DFT results

Formula & Symmetry & System & Method & Remark & Result \\
\hline
one I-for-Si substitution 4.4 Å deep in tetragonal MoSi$_{2}$(112) with Si termination & - & - & rev-vdW-DF2 & - & vertical offset of I above the highest atoms of the clean substrate -4.26 angstrom; deviation of the iodine atom from the regular lattice position 0.10 angstrom; shortest I–Mo distance 2.60 angstrom; shortest I–Si distance 2.76 angstrom; Bader net atomic charge Q(I) -0.28 e; Δr$_{max}$ (host atoms) 0.38 angstrom \\
the gas-phase reaction ZrFCl3 → ZrCl3 + F & - & - & ωB97M-V//PBE0-D3(BJ) & not checked against measurements & bond dissociation enthalpy, ΔH_298 629.7 kJ/mol; free energy change ΔG for the reaction at 298 K, 1 bar 589 kJ/mol; free energy change ΔG for the reaction at 500 K, 1 bar 562 kJ/mol; free energy change ΔG for the reaction at 700 K, 1 bar 536 kJ/mol \\
am-InGaZnO$_{4}$ & - & O atom (neighbours Zn at 1.91 Å (which has 4 O), Zn at 1.96 Å (5 O), Zn at 1.99 Å (5 O), Zn at 2.07 Å (4 O)), sample 6, generated by quenching, no defect introduced, smeared by 1 eV, energy axis anchored to the peak position measured for ZnO & LAK with a full core hole on r²SCAN geometries & such values missed their lab check; a learned potential made the glass & X-ray absorption onset E$_{onset}$ at the O K edge (0.25 Mb criterion) 531.89 eV; spectral centroid E$_{c}$ of the oxygen K-edge absorption in the range 528 to 548 eV 538.63 eV; energy position of peak 1 of 3 in the O K-edge X-ray absorption near-edge structure 535.1 eV; absorption peak position E$_{peak}$ at the O K edge (peak 2 of 3) 540.2 eV; O K-edge photoabsorption peak location (no. 3 of 3) 542.3 eV \\
cobalt & P6$_{3}$/mmc, No. 194 & freestanding (0001) thin film (t = 0.2 nm), 1-atom-thick layer & PBEsol & not checked against measurements & E − E$_{bulk}$ per atom at 0 K 1.759 eV/atom; energy relative to bulk, normalised to the nominal surface area (T = 0 K) 2.70 J m-2 \\
amorphous InGaZnO_x (In/Ga/Zn molar ratio 3/1/2) & - & O atom (bonded to 1 In, 1 Ga and 1 Zn; 2.02 Å from the defect) at an O vacancy (charge +2; the missing O was bonded to 1 In, 1 Ga and 2 Zn; nearest metals Zn at 2.0 Å, Zn at 2.3 Å, In at 2.6 Å, Ga at 2.6 Å and In at 3.3 Å) & LAK on r²SCAN geometries & such values missed their lab check; a learned potential made the glass & ¹⁷O quadrupole coupling constant (C_Q) 4.85 MHz \\
SiOCH model surface of methylated a-SiO$_{2}$ (2.8 Si-CH$_{3}$/nm², 1.4 OH/nm²) & - & reaction [CHO2]* + Ru(tmm)(CO)3 → [CHO2]Ru(tmm)(CO)2* + CO (Ru(tmm)(CO)3 = tricarbonyl(trimethylenemethane)ruthenium) at a full inhibitor layer of HCOOH (bound by HCOOH + OH* → CHO2* + H2O; 1.4 per nm²), at a gas pressure of 10 Pa, in a 1.45 nm² simulation cell & transition-state theory on rev-vdW-DF2//r²SCAN+rVV10 & not checked against measurements; an unconfirmed saddle; one patch of a glass that a learned potential made; the slab may have a lower form; with estimated vibrations & log10(k/s⁻¹) from the adsorbed state at 250 °C -5.0 \\
isolated neutral H–Hg atom pair & - & lowest-energy electronic state found & scalar-relativistic r²SCAN & - & relative energy E$_{rel}$ of the second-lowest vs. the lowest electronic configuration found at 0.7 Å 0.71 eV; relative energy E$_{rel}$ of the second-lowest vs. the lowest electronic configuration found at 0.8 Å 0.93 eV \\
zinc sulfide & P6$_{3}$mc, No. 186 & 1/3[$\bar{1}$$\bar{1}$23](11$\bar{2}$2) slip, glide plane in the 1.22 Å interlayer gap & PBEsol on r²SCAN geometries & not checked against measurements & γ$_{usf}$ with in-plane atomic positions held fixed and relaxation along the plane normal 1324 mJ/m² \\
PH$_{3}$ on bare beta-Si$_{3}$N$_{4}$(0001) & - & intact molecule, surface coverage 0.67 nm^-2 & r²SCAN+rVV10 & the surface is metastable, as it has a lower form; at best metastable, as a reacted form is lower in r2SCAN+rVV10 & minimum P-Si distance between adsorbate P and surface Si 2.33 angstrom; largest change in d(P–H) from the free to the adsorbed molecule -0.026 angstrom \\
Si3N4 on the polar faces of Al0.25Ga0.75N & - & N atom (bonded to 1 Si at 1.88 Å, 1 Al at 1.89 Å and 2 Ga at 1.98 to 2.04 Å; 5.2 Å from the defect's centre; 0.7 Å into the Al0.25Ga0.75N from the interface at the N face (000-1) of Al0.25Ga0.75N) at an N vacancy (charge -1; 1.8 Å into the amorphous Si3N4 from the interface at the N face (000-1) of Al0.25Ga0.75N) in a stack & HSE06 & one small model of the interface & nitrogen partial atomic charge (IAO scheme, ground state) -0.95 e \\
pyridine adsorbed on a free monolayer of MoS2 & - & intact molecule, surface coverage 0.72 nm^-2 & RPA@PBEsol//r²SCAN+rVV10 & not checked against measurements & E$_{ad}$ (negative values indicate attraction to the surface) -0.41 eV \\
aqueous cleavage of the Ge-Ge bond of Ge(GeH3)(OH)2-GeH3 (a cluster model of germanium) by acid hydrolysis with H3O⁺ & - & reactants plus 3 explicit H2O, etchant conc. 1 M, direct non-adduct route & B3LYP-D4/C-PCM & this method missed its lab check; probably too high, as the hydronium must stay beside the bond; ωB97M-V's barriers for Ge and SiGe are far above those from measured etch rates & Gibbs free energy increase at 25 °C between the two points that define the ωB97M-V barrier 178.4 kJ/mol \\
Be-doped wurtzite ZnO with Be on 8.33% of cation sites & - & (0001) film, ε$_{xx}$ = ε$_{yy}$ = +2%, single SQS cell (Zn$_{44}$Be$_{4}$O$_{48}$) & r²SCAN+rVV10 & - & mean Zn charge state from Bader partitioning, positive for electron loss 1.29 e; mean Be charge state from Bader partitioning, positive for electron loss 1.77 e; mean O charge state from Bader partitioning, positive for electron loss -1.33 e \\
amorphous AlF$_{3}$ (a-AlF$_{3}$) & - & ligand transfer F* + Hhfac → hfac* + HF, which hands hfac to a top Al atom (originally bonded to 5 F), 1.39 nm² slab cell & r²SCAN+rVV10 & this method missed its lab check on barriers; a higher saddle may lie on the way; a lower path may exist; one site of one small amorphous model; the barrier may be largely the molecule's release from another site; the product has a lower form & highest overall barrier between any state and a later state, with the desorption step counted 2.13 eV \\
a shorted capacitor of polar (Pca21) ZrO2 (001) between Ta(110) electrodes & - & 8 cation planes thick, bcc Ta strained to fit the film, abrupt single-domain model, polarization counted from cubic fluorite & r²SCAN+rVV10 & not checked against measurements & out-of-plane electric field E$_{z}$ inside the film (negative if antiparallel to P) 1.2 MV/cm \\
rock-salt magnesium oxide & - & oxygen divacancy (Vac$_{O}$–Vac$_{O}$), charge +1, spin 1/2, about D2h symmetry, nucleus: Mg with 5 O at 2.03 to 2.10 Å, with the most spin, mean of 4 alike & PBEsol on HSE06 geometries & - & ²⁵Mg nuclear quadrupole coupling constant 4.49 MHz; net spin within the atom's Voronoi cell 0.086 electrons \\
amorphous Al2O3 between W(110) electrodes & - & Al atom (bonded to 4 O at 1.77 to 1.85 Å; 3.6 Å into the amorphous Al2O3 from the electrode's outer plane) in a stack & LAK ΔSCF on r²SCAN geometries & atoms' shifts narrowly missed their lab check; one small model of the interface; the stack has a lower, rebuilt form; the oxide's binding energies are probably too high & Al 2p BE (vs. E$_{F}$, calibrated to one measured line) 75.72 eV \\
monoclinic hafnium oxide & - & Ru-on-Hf substitution (Ru$_{Hf}$), total magnetic moment 3 μB for q = +1 and 2 μB for q = 0 & DD-r²SCAN & - & (+1/0) level relative to the valence band maximum 2.21 eV; (+1/0) level's depth below the conduction band minimum 4.37 eV \\
diamond cubic silicon & Fd$\bar{3}$m, No. 227 & interstitial Au atom (Au$_{i}$), charge 0, spin 1/2, about Td symmetry, nucleus: Si with 4 Si at 2.35 to 2.36 Å, 4.55 Å from the atom with the most spin, mean of 12 alike & DD-PBE0 on HSE06 geometries & this charge is never the stable one; probably depends on the cell's size; the isotropic part lacks core polarization & ²⁹Si isotropic hf coupling (A$_{xx}$ + A$_{yy}$ + A$_{zz}$)/3 -1.47 MHz; anisotropic ²⁹Si hyperfine constant b (A∥ = a + 2b) -0.84 MHz \\
tantalum disilicide & P6$_{2}$22, No. 180 & off-center N on the Si site & PBEsol & not checked against measurements & formation energy relative to the most stable N site in the extreme Ta-rich limit, where a native defect has zero formation energy 0.00 eV; formation energy relative to the most stable N site in the extreme Si-rich limit, where a native defect has zero formation energy 2.65 eV; ΔE$_{f}$ relative to the most stable N site (midpoint chemical potentials) 0.74 eV \\
alpha-alumina & - & complex formed by an interstitial H atom and a Cl-on-O substitution (H$_{i}$–Cl$_{O}$), charge +1, spin 1/2, about C1 symmetry, nucleus: Cl with 4 Al at 2.14 to 2.26 Å, part of the defect, 3.64 Å from the atom with the most spin & PBEsol on HSE06 geometries & this charge is never the stable one; the isotropic part lacks core polarization; in a test radical the isotropic part was over 25% off the all-electron value & a$_{iso}$(³⁵Cl) -0.32 MHz; anisotropic ³⁵Cl hyperfine parameter b (A∥ = a + 2b) 0.09 MHz \\
the head-to-tail 90° domain wall on (011) in polar orthorhombic (Pca21) Zr0.75Hf0.25O2 & - & a twin that exchanges b and c, by the operation (-a,c,b), cations ordered with one Hf in each 12-atom cell & r²SCAN+rVV10 & not checked against measurements & theoretical E$_{g}$ (of a single domain, on the supercell's k-mesh) 4.5 eV; theoretical E$_{g}$ (with the walls, on the supercell's k-mesh) 4.1 eV; VBM shift relative to a single domain 0.09 eV; CBO relative to a single domain -0.29 eV; size of the potential step across the wall 0.34 eV \\
pristine Mo(110) & - & C atom (bonded to 3 H and N; one of 4 alike) of intact adsorbed SiMe2(NMe2)2, 0.89 nm⁻² coverage & PBEsol ΔSCF on r²SCAN+rVV10 geometries & not checked against measurements; at best metastable, as a reacted form is lower & C 1s core-level shift relative to C bonded to 3 H and N in gas-phase SiMe2(NMe2)2 after adding the work function of the adsorbate-free surface -0.39 eV \\
alpha-quartz germanium dioxide & - & N-on-O substitution (N$_{O}$), charge +1, spin 1, about C1 symmetry, nucleus: Ge with 3 O at 1.71 to 1.73 Å and 1 N at 1.93 Å, 1.93 Å from the atom with the most spin & r²SCAN on HSE06 geometries & a lower, rearranged state exists & e²qQ/h of ⁷³Ge -52.1 MHz; net spin within the atom's Voronoi cell -0.010 electrons \\
wurtzite gallium nitride & P6$_{3}$mc, No. 186 & complex formed by a Ga vacancy defect and a Ge-on-Ga substitution (Vac$_{Ga}$–Ge$_{Ga}$), charge 0, spin 1, about C1 symmetry, nucleus: Ga with 4 N at 1.92 to 1.95 Å, 1.93 Å from the atom with the most spin & HSE06 & - & e²qQ/h for ⁶⁹Ga -12.1 MHz; EFG asymmetry parameter η 0.80; net spin within the atom's Voronoi cell -0.003 electrons; s-projected spin magnetization within the atom's PAW sphere -0.005 electrons; net p-electron spin within the atom's projector augmented-wave sphere -0.011 electrons; d contribution to the site's PAW-sphere spin magnetisation 0.010 electrons \\
isolated slab with 8 metal-atom layers built from bulk ferroelectric Pca21 ZrO$_{2}$ in the (110) orientation & - & P ∥ c, 1 HF(ads) per face, 37 Å² cell & r²SCAN on r²SCAN+rVV10 geometries & not checked against measurements; sensitive to the arrangement of H & absolute electrostatic potential energy difference between the vacuum regions on either side of the slab 0.00 eV \\
zinc-blende GaAs & F-43m & B on Ga's site next to a vacancy of Ga, charge -3, Cs symmetry, local vibrational mode: the highest of 3 & r2SCAN & - & harmonic vibrational wavenumber 526 cm^-1; harmonic mode frequency ω (64-site supercell, Brillouin zone sampled at one point) 540 cm^-1; harmonic vibrational frequency with the defect's ¹¹B replaced by ¹⁰B 550 cm^-1 \\
bare C54-TiSi2(001) & - & surface Ti atom (bonded to 7 Si, and to O of the adsorbate; 0.1 Å below the adsorbate-free surface's top heavy atom) beside reacted O3 (split into 3 × O (on Si and Ti)), coverage 0.64 per nm² & PBEsol ΔSCF on r²SCAN+rVV10 geometries & its lab check passed, but had no case like this; the thin slab distorts; the surface is metastable, as it has a lower form; other products may be lower & ΔBE(Ti 2p3/2) vs. the substrate peak 0.37 eV \\
Al at the Σ3 (111)[1-10] symmetric tilt grain boundary in fcc Rh & - & substituting for Rh 2.2 Å from the boundary plane, one solute atom per 0.75 nm² & r2SCAN & this method missed its lab check & E$_{seg}$ relative to a substitutional site in bulk Rh (negative if bound) -0.09 eV \\
disilicon dinitride oxide & Cmc2$_{1}$, No. 36 & vanadium-on-Si substitution, optimal growth conditions for doping, V at -1.68 eV and Si at -1.69 eV on a chemical-potential scale where the pure elements are 0 & r²SCAN with HSE06 band edges & the defect may not keep this charge in a larger cell; an unsure finite-size correction; not checked against measurements & formation energy at the VBM for charge state -3 18.83 eV \\
pristine Ru(0001) & - & C atom (bonded to 3 H and C; C-C 1.50 Å; one of 3 alike) of intact adsorbed Si(OEt)4, 0.99 nm⁻² coverage & r²SCAN+rVV10 & - & C-H bond length (min) 1.09 angstrom; maximum C–H bond length 1.10 angstrom; vertical distance above the highest heavy atom of the adsorbate-free surface 3.5 angstrom \\
gaseous CuCp(OH2) & - & name: aqua(cyclopentadienyl)copper & binary-encounter-Bethe (BEB) theory on Hartree-Fock orbitals with an ωB97M-V threshold & not checked against measurements; Hartree-Fock's electronic state may differ from DFT's & total electron ionization cross section at 8 eV 0.476 Å²; total electron ionization cross section at 10 eV 1.43 Å²; total electron ionization cross section at 12 eV 2.25 Å²; total electron ionization cross section at 15 eV 3.75 Å²; total electron ionization cross section at 20 eV 6.62 Å²; total electron ionization cross section at 30 eV 11.3 Å² \\